Calculations on N diffusion along the Σ3 (112)[1-10] symmetric tilt grain boundary in bcc W with r2SCAN (remark: this method missed its lab check) yield an energy of the segregated solute minus that at its most stable site in bulk W of -1.84 eV.